Simulation summary

cubic gallium monoarsenide, silicon atom occupying an arsenic lattice site adjacent to the hydrogen interstitial, q = 0 | DFT-r2SCAN | Bader charge on a single Ga atom at 2.5 Å from the defect centre: 0.71 e | Bader charge on a single Ga atom at 2.6 Å from the defect centre: 0.51 e | avg. Bader charge (2 Ga sites, 2.7 Å from defect center): 0.51 e | avg. Bader charge (2 As sites, 3.7 Å from defect center): -0.66 e | Bader charge on a single As atom at 3.8 Å from the defect centre: -0.66 e | avg. Bader charge (4 As sites, 4.0 Å from defect center): -0.66 e
bare GaN(10-10) surface, surface Ga atom (bonded to 3 N, and to N of the adsorbate; 0.1 Å below the adsorbate-free surface's top heavy atom) beside reacted SiMe3(NMe2) (split into C4H12NSi (on Ga and N) and CH3 (on Ga)), coverage 1.01 × 10¹⁴ cm⁻² | r2SCAN on r2SCAN+rVV10 geometries (remark: other products may be lower) | ground-state partial charge on Ga from Bader analysis: 1.60 e | atoms-in-molecules (AIM) charge on Ga with the core vacancy present and its charge counted: 1.92 e
β-gallium sesquioxide, gallium interstitial, net charge +3, at the Ga lattice position having 6 O atoms 1.94 to 2.08 Å away | DFT-r2SCAN | avg. Bader charge (2 Ga sites, 3.4 Å from defect center): 1.91 e | Bader charge on a single Ga atom at 3.6 Å from the defect centre: 1.92 e | Bader charge on a single Ga atom at 3.7 Å from the defect centre: 1.89 e | avg. Bader charge (2 Ga sites, 3.8 Å from defect center): 1.90 e
amorphous InGaZnO4 with 6.9 OH per nm², surface Ga atom (bonded to 5 O; 4.4 Å below the adsorbate-free surface's top heavy atom) beside reacted SiMe3Cl (split into C3H9Si (on O) and Cl (on In)), coverage 0.86 per nm² | r2SCAN on r2SCAN+rVV10 geometries (remark: one small patch, and a learned potential made the glass; the surface is metastable, as it has a lower form; other products may be lower) | ground-state partial charge on Ga from Bader analysis: 1.92 e | atoms-in-molecules (AIM) charge on Ga with the core vacancy present and its charge counted: 2.30 e